Computed values

compound, space group, case, functional, surface energy σ [J/m^2]
Sr3TaAs3O, Pnma, (001) surface, r²SCAN, 0.39